Calculations on monoclinic Zn3SeS2 in #9 with Boltzmann equation in r²SCAN yield a κL,max/κL,min at 300 K (r2SCAN, BTE) of 1.16, a lattice thermal conductivity along the least conductive direction at 300 K (BTE, r2SCAN) of 16.58 W/mK, a mean phonon Γ/ω (r2SCAN, 300 K) of 1.5 % and an orientation-averaged phonon thermal conductivity at 300 K from r²SCAN Boltzmann transport calculations of 17.89 W/mK.
Calculations on monoclinic MgHg2Te3 in #9 with Boltzmann equation in r²SCAN+rVV10 yield a κL,max/κL,min at 300 K (r2SCAN, BTE) of 1.24, a lattice thermal conductivity along the least conductive direction at 300 K (BTE, r2SCAN) of 0.37 W/mK, an average frequency-normalised phonon linewidth at 300 K (Boltzmann transport, r2SCAN) of 7.73 % and an orientation-averaged phonon thermal conductivity at 300 K from r²SCAN Boltzmann transport calculations of 0.41 W/mK.
With Boltzmann equation in r²SCAN, we obtain for Na4IrO4 in I4/m (remark: without scattering by spins) a κL,max/κL,min at 300 K (r2SCAN, BTE) of 1.16, a lattice thermal conductivity along the least conductive direction at 300 K (BTE, r2SCAN) of 4.16 W/mK and an isotropic average of the lattice thermal conductivity at 300 K at the r2SCAN level of 4.6 W/mK.
Calculations on orthorhombic Cr2SiO4 in #70 with Boltzmann equation in r²SCAN (remark: without scattering by spins) yield a κL,max/κL,min at 300 K (r2SCAN, BTE) of 3.17, a lattice thermal conductivity along the least conductive direction at 300 K (BTE, r2SCAN) of 7.64 W/mK and an isotropic average of the lattice thermal conductivity at 300 K at the r2SCAN level of 16.86 W/mK.
Calculations on orthorhombic MgAlCrS4 in #74 with Boltzmann equation in r²SCAN+rVV10 (remark: without scattering by spins) yield a κL,max/κL,min at 300 K (r2SCAN, BTE) of 1.20, a lattice thermal conductivity along the least conductive direction at 300 K (BTE, r2SCAN) of 13.93 W/mK and an average lattice thermal conductivity at 300 K (r2SCAN+rVV10) of 15.22 W/mK.
With Boltzmann equation in r²SCAN+rVV10, we obtain for monoclinic MgP4 in #14 a κL,max/κL,min at 300 K (r2SCAN, BTE) of 1.54, a lattice thermal conductivity along the least conductive direction at 300 K (BTE, r2SCAN) of 6.61 W/mK, a mode-averaged phonon linewidth normalized by frequency at 300 K in r2SCAN with van der Waals corrections of 1.0 % and an orientation-averaged phonon thermal conductivity at 300 K from r²SCAN Boltzmann transport calculations of 8.47 W/mK.
With Boltzmann equation in r²SCAN, we obtain for orthorhombic Ca3GdTe4 in #47 (remark: without scattering by electrons or spins; metallic, and in good metals electrons carry most of the heat; the lattice part leaves out scattering by electrons, so may be too high) a κL,max/κL,min at 300 K (r2SCAN, BTE) of 1.47, a lattice thermal conductivity along the least conductive direction at 300 K (BTE, r2SCAN) of 7.61 W/mK and an isotropic average of the lattice thermal conductivity at 300 K at the r2SCAN level of 8.8 W/mK.
Calculations on triclinic TiSn4O10 in #2 with Boltzmann equation in r²SCAN yield a κL,max/κL,min at 300 K (r2SCAN, BTE) of 1.33, a lattice thermal conductivity along the least conductive direction at 300 K (BTE, r2SCAN) of 16.56 W/mK, an average frequency-normalised phonon linewidth at 300 K (Boltzmann transport, r2SCAN) of 1.23 % and an isotropic average of the lattice thermal conductivity at 300 K at the r2SCAN level of 19.3 W/mK.
Calculations on cubic Ga8SbAs7 in #216 with Boltzmann equation in r²SCAN yield a κL,max/κL,min at 300 K (r2SCAN, BTE) of 1.00, a lattice thermal conductivity along the least conductive direction at 300 K (BTE, r2SCAN) of 28.12 W/mK, an average frequency-normalised phonon linewidth at 300 K (Boltzmann transport, r2SCAN) of 0.50 %, an orientation-averaged phonon thermal conductivity at 300 K from r²SCAN Boltzmann transport calculations of 28.12 W/mK and a mean phonon thermal conductivity κph at 300 K and 20 nm grain size calculated with the r2SCAN functional of 5 W/mK.
Calculations on SnTaO3 in C2 with Boltzmann equation in r²SCAN (remark: without scattering by electrons) yield a κL,max/κL,min at 300 K (r2SCAN, BTE) of 1.82, a lattice thermal conductivity along the least conductive direction at 300 K (BTE, r2SCAN) of 2.17 W/mK and an isotropic average of the lattice thermal conductivity at 300 K at the r2SCAN level of 3.3 W/mK.
Calculations on AgPd2Se3 in P-3m1 with Boltzmann equation in r²SCAN (remark: without scattering by electrons) yield a κL,max/κL,min at 300 K (r2SCAN, BTE) of 2.14, a lattice thermal conductivity along the least conductive direction at 300 K (BTE, r2SCAN) of 0.66 W/mK and an isotropic average of the lattice thermal conductivity at 300 K at the r2SCAN level of 1.17 W/mK.
Calculations on tetragonal MgInAlS4 in #82 with Boltzmann equation in r²SCAN+rVV10 yield a κL,max/κL,min at 300 K (r2SCAN, BTE) of 1.34, a lattice thermal conductivity along the least conductive direction at 300 K (BTE, r2SCAN) of 6.58 W/mK, a mode-averaged phonon linewidth normalized by frequency at 300 K in r2SCAN with van der Waals corrections of 1.1 % and an orientation-averaged phonon thermal conductivity at 300 K from r²SCAN Boltzmann transport calculations of 7.32 W/mK.
With Boltzmann equation in r²SCAN+rVV10, we obtain for Ba2MnSe3 in Pnma (remark: without scattering by spins) a κL,max/κL,min at 300 K (r2SCAN, BTE) of 1.90, a lattice thermal conductivity along the least conductive direction at 300 K (BTE, r2SCAN) of 1.39 W/mK and an average lattice thermal conductivity at 300 K (r2SCAN+rVV10) of 1.88 W/mK.
With Boltzmann equation in r²SCAN+rVV10, we obtain for rhombohedral Ge8Te7Se in #160 a κL,max/κL,min at 300 K (r2SCAN, BTE) of 1.59, a lattice thermal conductivity along the least conductive direction at 300 K (BTE, r2SCAN) of 1.74 W/mK, an average frequency-normalised phonon linewidth at 300 K (Boltzmann transport, r2SCAN) of 1.72 % and an average lattice thermal conductivity at 300 K (r2SCAN+rVV10) of 2.43 W/mK.
Calculations on rhombohedral ScInTe2 in #166 with Boltzmann equation in r²SCAN (remark: without scattering by electrons) yield a κL,max/κL,min at 300 K (r2SCAN, BTE) of 1.81, a lattice thermal conductivity along the least conductive direction at 300 K (BTE, r2SCAN) of 0.63 W/mK and an isotropic average of the lattice thermal conductivity at 300 K at the r2SCAN level of 0.966 W/mK.
With Boltzmann equation in r²SCAN, we obtain for tetragonal CaMg14ZnO16 in #139 a κL,max/κL,min at 300 K (r2SCAN, BTE) of 1.01, a lattice thermal conductivity along the least conductive direction at 300 K (BTE, r2SCAN) of 17.11 W/mK, an average frequency-normalised phonon linewidth at 300 K (Boltzmann transport, r2SCAN) of 1.05 %, an orientation-averaged phonon thermal conductivity at 300 K from r²SCAN Boltzmann transport calculations of 17.17 W/mK and a mean phonon thermal conductivity κph at 300 K and 20 nm grain size calculated with the r2SCAN functional of 5.58 W/mK.
Calculations on monoclinic Mg2CdSe3 in #9 with Boltzmann equation in r²SCAN+rVV10 yield a κL,max/κL,min at 300 K (r2SCAN, BTE) of 1.16, a lattice thermal conductivity along the least conductive direction at 300 K (BTE, r2SCAN) of 4.95 W/mK, an average frequency-normalised phonon linewidth at 300 K (Boltzmann transport, r2SCAN) of 1.00 % and an average lattice thermal conductivity at 300 K (r2SCAN+rVV10) of 5.3 W/mK.
Calculations on monoclinic TiSn9O20 in #12 with Boltzmann equation in r²SCAN yield a κL,max/κL,min at 300 K (r2SCAN, BTE) of 1.40, a lattice thermal conductivity along the least conductive direction at 300 K (BTE, r2SCAN) of 20.04 W/mK, a mean phonon Γ/ω (r2SCAN, 300 K) of 1.0 % and an orientation-averaged phonon thermal conductivity at 300 K from r²SCAN Boltzmann transport calculations of 23.86 W/mK.
With Boltzmann equation in r²SCAN, we obtain for rhombohedral Mg2ScCr3Se8 in #166 (remark: without scattering by spins) a κL,max/κL,min at 300 K (r2SCAN, BTE) of 1.07, a lattice thermal conductivity along the least conductive direction at 300 K (BTE, r2SCAN) of 9.12 W/mK and an isotropic average of the lattice thermal conductivity at 300 K at the r2SCAN level of 9.33 W/mK.
With Boltzmann equation in r²SCAN, we obtain for CaCd7O8 in P-6m2 a κL,max/κL,min at 300 K (r2SCAN, BTE) of 2.28, a lattice thermal conductivity along the least conductive direction at 300 K (BTE, r2SCAN) of 7.86 W/mK, an average frequency-normalised phonon linewidth at 300 K (Boltzmann transport, r2SCAN) of 3.03 % and an isotropic average of the lattice thermal conductivity at 300 K at the r2SCAN level of 11.21 W/mK.
With Boltzmann equation in r²SCAN+rVV10, we obtain for CsGdCdTe3 in Cmcm (remark: without scattering by spins) a κL,max/κL,min at 300 K (r2SCAN, BTE) of 3.30, a lattice thermal conductivity along the least conductive direction at 300 K (BTE, r2SCAN) of 0.45 W/mK and an average lattice thermal conductivity at 300 K (r2SCAN+rVV10) of 0.992 W/mK.
With Boltzmann equation in r²SCAN+rVV10, we obtain for tetragonal MgSnP2 in #122 a κL,max/κL,min at 300 K (r2SCAN, BTE) of 1.14, a lattice thermal conductivity along the least conductive direction at 300 K (BTE, r2SCAN) of 17.92 W/mK, a mode-averaged phonon linewidth normalized by frequency at 300 K in r2SCAN with van der Waals corrections of 0.8 % and an orientation-averaged phonon thermal conductivity at 300 K from r²SCAN Boltzmann transport calculations of 18.73 W/mK.
With Boltzmann equation in r²SCAN, we obtain for pyrochlore Gd2Sn2O7 (remark: without scattering by spins) a κL,max/κL,min at 300 K (r2SCAN, BTE) of 1.00, a lattice thermal conductivity along the least conductive direction at 300 K (BTE, r2SCAN) of 4.06 W/mK and an isotropic average of the lattice thermal conductivity at 300 K at the r2SCAN level of 4.06 W/mK.
Calculations on tetragonal MgGa2Te4 in #82 with Boltzmann equation in r²SCAN+rVV10 yield a κL,max/κL,min at 300 K (r2SCAN, BTE) of 1.37, a lattice thermal conductivity along the least conductive direction at 300 K (BTE, r2SCAN) of 3.66 W/mK, a mode-averaged phonon linewidth normalized by frequency at 300 K in r2SCAN with van der Waals corrections of 0.9 % and an orientation-averaged phonon thermal conductivity at 300 K from r²SCAN Boltzmann transport calculations of 4.11 W/mK.